[RPBE] GaAs (F4̄3m), [110] compression with full transverse and shear relaxation: compressive Cauchy stress at a compressive strain of 12% = 15.7 GPa, compressive Cauchy stress at a compressive strain of 14% = 18.3 GPa
[DFT (PBEsol)] MoSi2 (I4/mmm), C11b structure, in compression along [110], other stresses relaxed (remark: past the first instability in r2SCAN): compressive Cauchy stress at a compressive strain of 20% = 71.5 GPa